perovskite SrZrO3, (110) film at -2% biaxial strain, space group Pnma, pseudocubic axes a ≤ b, single domain at 0 K and fixed strain
functional: r2SCAN+rVV10 with PBEsol's Born charges and ε∞
remark: not checked against measurements
permittivity between fields of ±1 MV/cm (normal to the film): 34.0
polarization induced by 1 MV/cm (normal to the film): 2.93 μC/cm²
energy density stored at 1 MV/cm (normal to the film): 1.46 J/cm³